DFT results

one-shot HSE06 on r2SCAN+rVV10 orbitals and geometries gives a free-standing α-PbO2-type (Pbcn) GeO2(001) slab with 6 cation layers (orientation referred to a 4.3 Å × 5.3 Å × 4.8 Å cell, 2×1 periodic cell, after adsorption of 5 H2O per 46 Å² on each face) (remark: not checked against measurements) an energy relative to the bulk rutile (P42/mnm) phase and free H2O at 0 K of -4.6 meV per cation and an energy of the crystal that it was cut from relative to the bulk rutile (P42/mnm) phase of 115 meV per cation.